Compound & Space group & System & Method & Remark & Result \\
\hline
Mg$_{2}$Pt$_{4}$AlSi$_{3}$ (magnesium platinum aluminum silicide) & P-4m2, No. 115 & neutral vacancy on the Pt sublattice (site 1 of 3), 40-atom supercell, elemental reference states & rev-vdW-DF2 & doubtful: it includes the strain energy of another functional's geometry & E$_{form}$ 1.56 eV \\
BaTlSb (barium thallium antimonide) & P6$_{3}$mc, No. 186 & (10-10) face, 16.7 Å thick film & HISS & - & calculated lowest direct bandgap 0.872 eV \\
BaSn$_{2}$Ge$_{2}$ (barium tin germanide) & I4/mmm, No. 139 & (100) face, 9.8 Å thick film & DFT-HSE06 & doubtful: it includes the strain energy of another functional's geometry & surface formation energy 0.35 J/m2 \\
Au$_{7}$In$_{6}$Sb$_{2}$ (gold indium antimonide) & P-3m1, No. 164 & (0001) face, 18.7 Å thick film & DFT-PBEsol & doubtful & density of states N(E) averaged over approximately E$_{F}$ ± 0.2 eV 0.392 states/eV per atom \\
Ti$_{2}$NbIn intermetallic & Fm-3m, No. 225 & (110) face, 11.6 Å thick film & vdW-DF-cx & - & density of states N(E) averaged over approximately E$_{F}$ ± 0.2 eV 1.174 states/eV per atom \\
Hf5Mn4Ga & P4/mmm & - & DFT-r2SCAN & - & density of states N(E) averaged over approximately E$_{F}$ ± 0.2 eV 1.139 states/eV per atom; DOS spin polarization near E$_{F}$ -59.20 %; max. atomic spin moment m$_{s}$ 3.282 μB \\
Ca$_{3}$Mg$_{2}$Au$_{3}$ intermetallic & P-31m, No. 162 & - & DFT-PBEsol & - & density of states N(E) averaged over approximately E$_{F}$ ± 0.4 eV 0.548 states/eV per atom \\
ordered In$_{0.5}$Al$_{0.5}$Bi & I-42d, No. 122 & (110) face, 9.3 Å thick film & DFT-r2SCAN & - & ionization energy 4.44 eV \\
RbNbCl$_{6}$ (rubidium niobium chloride) & R-3m, No. 166 & (11-20) face, 19.2 Å thick film & DFT-r2SCAN & - & ionization energy 7.62 eV \\
CuGe$_{2}$P$_{3}$ & Cc, No. 9 & (010) face, 11.3 Å thick film & PET-OMAD-S (machine-learned potential) & - & surface formation energy 0.85 J/m2 \\
IrRhCo$_{2}$ intermetallic & I-4m2, No. 119 & (100) face, 7.2 Å thick film & DFT-PBEsol & - & surface formation energy 3.02 J/m2 \\
Sc$_{2}$SbAsO$_{8}$ & P-1, No. 2 & - & SevenNet-l3i5 (machine-learned potential) & - & polycrystalline transverse sound velocity 4.400 km s⁻¹; Debye temperature Θ$_{D}$ from the average sound velocity 645.2 K \\
Pd$_{4}$Cu$_{3}$Sn$_{2}$ intermetallic & C2/m, No. 12 & - & DFT-PBEsol & - & compression modulus 164 GPa \\
Fe4Rh5Cu & P4/mmm & - & PET-OMat-S (machine-learned potential) & - & compression modulus 178 GPa \\
SrMgSn intermetallic & Pnma, No. 62 & (001) face, 17.5 Å thick film & HSEsol & - & calculated lowest direct bandgap 0.310 eV \\
211 MAX phase Ta$_{2}$AlC & - & (11-20) face, 4.6 Å thick film & DFT-HSE06 & - & work function Φ 3.88 eV \\
ordered Na$_{0.8}$Li$_{0.2}$I & Immm, No. 71 & - & DFT-PBEsol & without LO-TO splitting & highest phonon wavenumber at q = 0 (without LO–TO splitting) 217 cm-1 \\
ScNb$_{2}$Rh$_{9}$ intermetallic & P4/mmm, No. 123 & Pt-for-Rh substitution (site 4 of 4), Pt doping level: 5.56% & DFT-HSE06 & - & density of states N(E) averaged over approximately E$_{F}$ ± 0.4 eV 0.483 states/eV per atom \\
ordered Ga$_{0.2}$Al$_{0.8}$As$_{0.6}$Sb$_{0.4}$ & I-4m2, No. 119 & Sn-for-Al substitution (site 1 of 2), site fraction 1/20 & MS0 & - & calculated largest energy gap near the Fermi level 1.074 eV; calculated ε(lowest unoccupied) − ε(highest occupied) 0.000 eV \\
Mg$_{4}$La$_{2}$PtAg intermetallic & Amm2, No. 38 & (110) face, 3.9 Å thick film & DFT-r2SCAN & - & avg. NN distance r$_{NN}$ 2.820 Å; vertical distance between the film's topmost and bottommost nuclei 2.901 Å; minimum interatomic distance 2.741 Å \\
RhBi2 & P21/c & (010) surface, 6.8 Å film & DFT-r2SCAN & - & avg. NN distance r$_{NN}$ 2.653 Å; vertical distance between the film's topmost and bottommost nuclei 5.324 Å; minimum interatomic distance 2.622 Å \\
Pd$_{5}$Ag intermetallic & - & film with its surfaces parallel to the (010) planes, ≈12 Å thick, Pd → Ni substitution at the outermost Pd sites & DFT-r2SCAN & - & work function Φ 4.58 eV \\
HgZn$_{2}$O$_{3}$ (mercury zinc oxide) & Fdd2, No. 43 & (010) face, 15.3 Å thick film & DFT-PBEsol & - & electron affinity (EA) 5.39 eV \\
LaRhNiSnAs & P4/nmm, No. 129 & (100) face, 6.4 Å thick film & HSEsol & doubtful: it includes the strain energy of another functional's geometry & surface formation energy 1.30 J/m2 \\
Si$_{2}$C & I4$_{1}$/amd, No. 141 & (110) face, 4.6 Å thick film & MACE-MPA-0 (machine-learned potential) & - & surface formation energy 2.01 J/m2 \\
La$_{2}$Cu$_{6}$P$_{3}$ (lanthanum copper phosphide) & P31m, No. 157 & - & DFT-PBEsol & - & density of states N(E) averaged over approximately E$_{F}$ ± 0.4 eV 0.411 states/eV per atom \\
La2Ga2Sn & P4/mbm & neutral Sn vacancy, 30-atom cell, from the pure elements & DFT-r2SCAN & - & E$_{form}$ 2.43 eV \\
PtAuAg$_{2}$ intermetallic & C2/m, No. 12 & (010) face, 8.5 Å thick film & DFT-r2SCAN & doubtful & density of states N(E) averaged over approximately E$_{F}$ ± 0.2 eV 0.384 states/eV per atom \\
NaAlSi & P4/nmm & neutral Na vacancy, 24-atom cell, from the pure elements & DFT (LDA) & doubtful: it includes the strain energy of another functional's geometry & E$_{form}$ 1.15 eV \\
ordered In$_{0.75}$Ga$_{0.25}$P$_{0.25}$As$_{0.75}$ & P3m1, No. 156 & (11-20) face, 10.5 Å thick film & PBEsol+D3(BJ) & doubtful: it includes the strain energy of another functional's geometry & surface formation energy 0.79 J/m2 \\
CaCu$_{4}$Si$_{3}$ (calcium copper silicide) & P4/mmm, No. 123 & Pb-for-Si substitution (5-fold site), site fraction 1/12 & DFT-r2SCAN & - & unit-cell parameter a 4.062 Å; c-axis lattice parameter 7.598 Å; ⟨d$_{NN}$⟩ (dopant site, 5-fold coordination) 2.768 Å; change in average atomic volume 3.476 % \\
MgCrAlO$_{4}$ spinel & Imma, No. 74 & - & DFT-PBEsol & - & D$_{calc}$ 4.037 g/cm^3; avg. NN distance r$_{NN}$ 1.915 Å; unit-cell parameter a 5.688 Å; lattice parameter b 5.698 Å; c-axis lattice parameter 8.493 Å; mean separation ⟨d⟩ between chromium and its 4 closest neighbors 1.902 Å \\